According to r2SCAN+SOC, the (11-20) surface of InBP2 [P3m1] (7.2 Å film) has an E_vac − E_CBM of 4.1 eV.

At the MGGAC level, the (1 0 0) facet of Br1 O4 Rb1 [No. 62] (thickness t = 9.4 Å) shows an E_vac − E_CBM of 2.7 eV.

At the HISS level, the (1 0 0) facet of Au2 Se4 Si1 Sr1 [No. 23] (thickness t = 13.1 Å) shows an E_vac − E_CBM of 3.4 eV.

According to DFT (PBEsol), the (110) surface of LiCl [F-43m] (15.4 Å film) has an E_vac − E_CBM of 1.7 eV.

According to r2SCAN+rVV10, the (0 1 0) facet of ordered In0.6Ga0.4P0.2As0.8 [No. 8] (thickness t = 6.2 Å) has an E_vac − E_CBM of 4.6 eV.

At the HSE06 hybrid DFT level, a neutral C-on-N antisite (site 2 of 2) in a sheet of ZnB2C8N8 (19-atom cell) (remark: doubtful) shows an E_vac − E_CBM of 8.6 eV.

At the r2SCAN meta-GGA level, the (10-10) facet of Br6 Cr1 Li1 Rb2 [No. 164] (thickness t = 6.3 Å) shows an E_vac − E_CBM of 3.8 eV.

At the DFT (PBEsol) level, the (100) surface of Cs2TeCl4Br2 [I4/mmm] (11.3 Å film) shows an E_vac − E_CBM of 4.0 eV.

According to rVV10, a 2D sheet of Ga2 Mg2 S5 [No. 164] (1L nanosheet) has an E_vac − E_CBM of 4.5 eV.

At the r2SCAN meta-GGA level, the (1 0 0) facet of scandium sesquitelluride (Sc2Te3) [No. 70] (thickness t = 6.1 Å) shows an E_vac − E_CBM of 4.4 eV.

At the HISS+SOC level, a 2D sheet of Br1 Rh1 Te1 [No. 12] (3-layer) shows an E_vac − E_CBM of 4.2 eV.

At the HSE06 hybrid DFT level, the (1 0 0) facet of Be1 Hg3 Te4 [No. 121] (thickness t = 12.6 Å) (remark: doubtful: the cells may differ in a second way, such as a distortion that only some of them made, so their differences needn't come from the stated change) shows an E_vac − E_CBM of 3.8 eV.

At the HSE06 hybrid DFT level, the (11-20) facet of ordered Ga0.75Al0.25P0.25Sb0.75 [No. 156] (thickness t = 4.2 Å) shows an E_vac − E_CBM of 3.6 eV.

According to r2SCAN meta-GGA, the (1 0 0) facet of Ag2 Mg1 S4 Si1 [No. 121] (thickness t = 13.7 Å) has an E_vac − E_CBM of 4.8 eV.

According to r2SCAN+SOC, the (0 0 1) facet of P5 Sb1 [No. 11] (thickness t = 10.8 Å) has an E_vac − E_CBM of 4.7 eV.

At the HSEsol level, the (0 1 0) facet of double perovskite In2MnNiO6 (thickness t = 10.6 Å) shows an E_vac − E_CBM of 4.7 eV.

At the PBEsol+SOC level, the (1 1 0) facet of Cl6 Cs2 Mn1 [No. 225] (thickness t = 3.6 Å) shows an E_vac − E_CBM of 4.9 eV.

At the r2SCAN+rVV10 level, the (1 0 0) facet of Cu2 Ge1 S1 Se2 [No. 36] (thickness t = 11.5 Å) shows an E_vac − E_CBM of 4.2 eV.

At the rev-vdW-DF2 level, the (1 1 0) facet of H1 N1 Sr1 [No. 107] (thickness t = 15.9 Å) shows an E_vac − E_CBM of 1.8 eV.

At the DFT (PBEsol) level, the (010) surface of NaNiO2 [P21/c] (9.0 Å film) shows an E_vac − E_CBM of 3.7 eV.

According to DFT-LDA, the (100) surface of In2PSb [C2] (17.5 Å film) has an E_vac − E_CBM of 4.4 eV.

At the HISS level, a 2D sheet of Hf3 Pt1 Se8 [No. 12] (2-layer) shows an E_vac − E_CBM of 4.7 eV.

According to rev-vdW-DF2, a 2D sheet of ordered GaTe0.5Se0.5 [No. 186] (1L nanosheet) (remark: doubtful) has an E_vac − E_CBM of 4.5 eV.

At the HSE06 hybrid DFT level, the (100) surface of In4AlP2Sb3 [C2] (4.9 Å film) (remark: doubtful: the run may have ended in a false, metastable or unconverged electronic or spin state) shows an E_vac − E_CBM of 4.4 eV.